Calculated properties

* GaVCl₃ [R3c]: r²SCAN+rVV10 density-of-states mass of the electrons 7.48 mₑ, density-of-states mass of the holes 15.98 mₑ, electrons' least distance to the next band, among the states near their edge 0.00 eV, electron mass in the lightest direction 1.48 mₑ, electron mass in the heaviest direction 1.63 mₑ, distance from the electrons' edge to the other spin's 0.00 eV
* ScAlTeO6 [P42nm]: r²SCAN+rVV10 density-of-states mass of the electrons 0.61 mₑ, density-of-states mass of the holes 1.74 mₑ, electrons' least distance to the next band, among the states near their edge 0.09 eV, electron mass in the lightest direction 0.65 mₑ, electron mass in the heaviest direction 0.68 mₑ, distance from the electrons' edge to the other spin's 0.00 eV
* CaAs₂O₆ [P3̄1m]: r²SCAN+rVV10 density-of-states mass of the electrons 0.48 mₑ, density-of-states mass of the holes 17.35 mₑ, electrons' least distance to the next band, among the states near their edge 1.61 eV, electron mass in the lightest direction 0.43 mₑ, electron mass in the heaviest direction 0.66 mₑ, distance from the electrons' edge to the other spin's 0.00 eV